First-principles data

HSE06 on r2SCAN geometries run on amorphous InZnO_x (In/Zn = 5/1), O atom (bonded to 4 In; 3.51 Å from the defect) at interstitial H (charge -1; as H on metal; nearest metals In at 1.9 Å, In at 1.9 Å, In at 3.2 Å, In at 3.2 Å and In at 3.5 Å) (remark: such values missed their lab check; a learned potential made the glass; usually not the lowest form at this charge; includes a lasting rearrangement of the glass; the sign means little, as η is near 1) finished: ¹⁷O QCC (C_Q) = 2.64 MHz
PBEsol on rescaled r2SCAN geometries run on Cu (Fm-3m), Ag-B pair (Ag on Cu's site and interstitial B), 108-site supercell (remark: not checked against measurements; the lone B has another site of nearly the same energy) finished: E_bind for the most energetically favourable geometry found (positive if bound) = 0.100 eV
r2SCAN (VASP) run on Ag (Fm-3m), Cu replacing Ag at the coherent twin interface with (111) twin plane finished: Bader charge on Cu at the site closest to the fault plane = 0.1 e, closest copper–silver contact at the position nearest the plane of the fault = 2.856 Å, Cu off-site displacement (site nearest the fault plane) = 0.00 Å, Bader charge of Cu far from the fault = 0.1 e, shortest Cu–Ag bond length far from the fault = 2.857 Å, Cu off-site displacement (far from the fault plane) = 0.00 Å
r2SCAN ΔSCF on r2SCAN+rVV10 geometries run on α-cristobalite SiO2(101) with 4.9 NH2 per nm², Si atom (in Cl5Si2; bonded to 3 Cl and Si) of the adsorbed product of the step N-H* + Si2Cl6 → N-Si(SiCl3)Cl2* + HCl (SiCl3 = trichlorosilyl), coverage 0.61 per nm² (remark: its lab check passed, but had no case like this; one of several forms of this termination; the surface is metastable, as it has a lower form; the product may have lower forms) finished: Si 2p3/2 binding energy (referenced to the vacuum level of the adsorbate-free surface, calibrated to one measured line) = 107.53 eV, Si 2p3/2 BE shift from the substrate signal = 0.51 eV, initial-state contribution to the Si 2p3/2 core-level shift relative to the substrate peak = 1.40 eV, screening component of the substrate-referenced silicon 2p3/2 binding-energy shift = -0.89 eV
LAK on r2SCAN geometries run on hexagonal GaN (P63mc) with P substituting for 2.78% of the N atoms (1.2×10²¹ cm⁻³), periodic array of neutral dopants, at the undoped r2SCAN lattice, no spin-orbit coupling (remark: not checked against measurements) finished: calculated bandgap of the undoped material = 2.704 eV, calculated minimum filled-to-empty band gap E_gap of the doped material across the Brillouin-zone sampling points = 2.485 eV
RPBE on rescaled r2SCAN geometries run on CoAl (Pm-3m), V_Co–P complex, P next to 8 Al and 6 Co, including the vacancy's formation, P taken from PH3 with release of H2, removed Co referred to the pure element (remark: not checked against measurements; run without spin, though r2SCAN would give the crystal moments) finished: energy of solution ΔE_sol (ZPE not included) = 2.55 eV, ΔE_sol (with r2SCAN ZPE correction) = 2.37 eV
r2SCAN ΔSCF on r2SCAN+rVV10 geometries run on bare 4H-SiC(11-20), C atom (in C2H5O; bonded to 3 H and C) of reacted EtOH (split into C2H5O (on Si) and H (on C)), coverage 0.93 per nm² (remark: not checked against measurements; other products may be lower) finished: ΔBE C 1s (ref. C bonded to 3 H and C in gas-phase EtOH) = -0.89 eV, initial-state part of the C 1s shift (relative to C bonded to 3 H and C in gaseous EtOH) = 0.51 eV, final-state (screening) part of the C 1s shift (relative to C bonded to 3 H and C in gaseous EtOH) = -1.40 eV
r2SCAN+rVV10 run on zinc blende Zn0.67Mg0.33O with Hf on 4.17% of the cation sites and compensating vacancies on 4.17% of the cation sites, stress-free, one quasi-random Zn28Mg16Hf2O48 cell (remark: not checked against measurements) finished: energy relative to the wurtzite-type (B4) structure = 36.1 meV per formula unit
RPBE//r2SCAN+rVV10 run on H-terminated Si(001)-(2×1), neutral Sb atom on Si's site, 2.36 nm² cell (remark: r2SCAN+rVV10 missed its lab check; a state is metallic, and so sensitive to the k-mesh) finished: layer-9-to-layer-6 segregation energy, negative for favourable segregation = 0 eV, segregation energy from the ninth atomic layer to the top atomic layer, with that site's H gone to the gas as ½ H2 (negative if favourable) = -1.41 eV
ωB97X-D3(BJ) run on prereaction complex for gas-phase formation of Ta(PH2)Cl4 and HCl from TaCl5 and PH3 by protonolysis, singlet finished: hydrogen–chlorine distance for the bond that the reaction forms = 3.25 Å, Mayer bond order of the H–Cl bond formed in the reaction = 0.00
HSE06 on r2SCAN geometries run on amorphous InGaO_x (In/Ga = 1/5), O atom (bonded to 2 In and 1 Ga; 2.55 Å from the defect) at an O vacancy holding one H (charge +1; as H on metal; the missing O was bonded to 1 In and 2 Ga; nearest metals Ga at 1.7 Å, In at 2.1 Å, Ga at 2.3 Å, Ga at 3.2 Å and Ga at 3.4 Å) (remark: such values missed their lab check; a learned potential made the glass) finished: ¹⁷O QCC (C_Q) = 3.97 MHz
PBEsol run on wurtzite AlN with 16.7% Zn and 16.7% Si on the cation sublattice, (0001) film at +2% biaxial strain, one quasi-random Al32Zn8Si8N48 cell, lowest unconstrained path found for polarization reversal in 48 formula units (remark: not checked against measurements) finished: switching barrier Eb = 85.5 meV per formula unit
r2SCAN run on V_O with added F near the a-HfO2/a-InGaZnO4 interface, 1.1 Å into the amorphous HfO2 from interface 1 (remark: one site in one model; a nearby site is lower; a lower state of another sort isn't counted; a lower structure may be missing; includes a wider rearrangement of the stack; not checked against measurements) finished: fluorine binding energy with respect to interstitial F 5.5 Å into amorphous HfO2 (positive = bound), Fermi level at the valence-band maximum of amorphous InGaZnO4 = 2.97 eV, F binding energy relative to interstitial F 5.5 Å into a-HfO2, positive if bound, EF at midgap of a-InGaZnO4 = 2.97 eV
r2SCAN+rVV10 run on H-terminated Si(001)-(2×1) under −3.0% biaxial strain, neutral In atom on Si's site, 2.22 nm² cell (remark: this method missed its lab check) finished: segregation energy from the ninth atomic layer to the top atomic layer (negative if favourable) = -0.55 eV, second-layer segregation energy relative to the ninth layer, negative if favourable = -0.23 eV, energy to move the atom from the ninth to the third atomic layer in the trough between dimer rows, negative if favourable = -0.39 eV, segregation energy from the ninth atomic layer to the third atomic layer (under a dimer row), negative if favorable = 0.03 eV, fourth-layer between-row segregation energy relative to the ninth layer, negative if favourable = -0.27 eV, E(layer 4, under a dimer row) − E(layer 9), negative if favorable = 0.25 eV
LAK on r2SCAN geometries run on cubic BN (F-43m) with Zn on 1.56% of the B sites (1.3×10²¹ cm⁻³), periodic array of neutral dopants, at the undoped r2SCAN lattice, no spin-orbit coupling (remark: not checked against measurements; its carriers are neither clearly free nor bound; the valence band edge is ill-defined) finished: calculated ⟨E⟩ − Ev of the majority-spin impurity band in the bandgap = 0.10 eV, calculated energy of the in-gap impurity band bottom in the majority-spin channel with respect to the valence band edge = -0.02 eV, calculated height of the majority-spin in-gap dopant band top above the VB edge = 0.27 eV, occupation of the spin-up (majority) impurity band in the bandgap = 100 %, dopant (Zn) contribution to the spin-majority defect band in the gap = 16 %, total projected weight on Zn's neighbors of the in-gap impurity states in the majority spin channel = 33 %
HSE06 on r2SCAN geometries run on amorphous In-Ga-Zn oxide (In:Ga:Zn = 1:1:2), O atom (bonded to 2 Ga and 1 Zn; 3.02 Å from the defect) at interstitial H (charge -1; as a hydroxyl; nearest metals Zn at 2.5 Å, Ga at 2.5 Å, Zn at 2.6 Å, Ga at 2.7 Å and Zn at 2.8 Å) (remark: such values missed their lab check; a learned potential made the glass; metals trap two of the electrons, and in HSE06 such forms are almost never as stable as charge +1; includes a lasting rearrangement of the glass) finished: ¹⁷O QCC (C_Q) = 3.76 MHz
DD-RSH-CAM run on ordered In0.5Al0.5P (P-4m2), B(P) finished: full width at half maximum of the emission band at 300 K for electron capture at charge -1 = 0.31 eV
r2SCAN with semicore states run on amorphous oxide with a metal composition of In:Ga:Zn = 1:1:4, O atom (bonded to 2 In, 1 Ga and 1 Zn at 1.84 to 2.17 Å), defect-free, quenched sample 6 (remark: such values missed their lab check; a learned potential made the glass) finished: ¹⁷O QCC (C_Q) = -2.24 MHz
B3LYP-D4/C-PCM run on second transition state in the aqueous cleavage of the Ge-O bond of GeF3-OSiH3 (a cluster model of SiGe's oxide) by HF, 3 further explicit waters, etchant at 1 mol/L, associative path; at this point: Ge-O forms and H transfer finished: interatomic distance r(Ge-O) for the bond to the departing group = 1.796 Å, magnitude of the imaginary vibrational frequency = 57 1/cm, germanium–oxygen separation along the forming bond = 3.214 Å, attack angle relative to the bond to the leaving group = 71 deg
G0W0@ωB97X-D3(BJ)//ωB97X-D3(BJ) run on gaseous MoCl2(PMe3)2, name: dichlorobis(trimethylphosphine)molybdenum (remark: not checked against measurements; a ground state's spin is unsure) finished: IE of occupied level 19, numbered from the top with degenerate levels merged = 15.1 eV, IE of occupied level 20, numbered from the top with degenerate levels merged = 15.5 eV, IE of occupied level 21, numbered from the top with degenerate levels merged = 18.0 eV, IE of occupied level 22, numbered from the top with degenerate levels merged = 22.4 eV, IE of occupied level 23, numbered from the top with degenerate levels merged = 22.7 eV, IE of occupied level 24, numbered from the top with degenerate levels merged = 24.6 eV
r2SCAN run on amorphous In-Ga-Zn oxide (In:Ga:Zn = 1:4:1), Ga atom (bonded to 4 O; 2.75 Å from the defect) at interstitial H (charge -1; as H on metal; nearest metals Zn at 1.6 Å, Ga at 1.8 Å, Ga at 2.4 Å, Ga at 2.8 Å and Ga at 2.9 Å) (remark: not checked against measurements; a learned potential made the glass; usually not the lowest form at this charge; includes a lasting rearrangement of the glass; without the cell's charged background, about 0.2 eV higher per unit of positive charge; with the core hole its sign may differ) finished: Ga 1s XPS binding energy shift (initial-state approximation) referenced to the mean of all Ga sites in the defect-free film = 0.16 eV, defect-induced initial-state shift in the Ga 1s binding energy of the same atom = 0.09 eV
binary-encounter-Bethe (BEB) theory on Hartree-Fock orbitals with an ωB97M-V threshold run on gaseous Mn(EtCp)2, name: bis(ethylcyclopentadienyl)manganese (remark: not checked against measurements; its ionization threshold is unsure; a ground state's spin is unsure) finished: electron collisional ionisation rate coefficient in a Maxwellian plasma with kT_e = 2 eV = 1.6e-15 m³/s, electron collisional ionisation rate coefficient in a Maxwellian plasma with kT_e = 3 eV = 9.4e-15 m³/s
r2SCAN on r2SCAN+rVV10 geometries run on SH/H-terminated Ge(100)-(2×1) (one of each per dimer, all SH on the same side of the dimer row), C atom (in C6H18HfN3; bonded to 3 H and N; one of 6 alike) of the adsorbed product of the step S-H* + Hf(NMe2)4 → S-Hf(NMe2)3* + HNMe2, coverage 0.78 per nm² (remark: the product may have lower forms) finished: initial-state Bader charge of C (no core hole) = 0.40 e, atoms-in-molecules (AIM) charge on C with the core vacancy present and its charge counted = -0.73 e, core-hole-induced increase in the adsorbate's Bader electron count (overestimates CT) = 0.13, spread of initial-state C 1s binding-energy shifts over like sites (maximum minus minimum) = 0.22 eV
optB86b-vdW on r2SCAN geometries run on Mo2N (I41/amd), Mg(i) (remark: not checked against measurements; the host's order may not be its lowest; the perfect host can distort, which makes this less sure) finished: dissolution energy of Mg, referenced to bulk Mg = 5.62 eV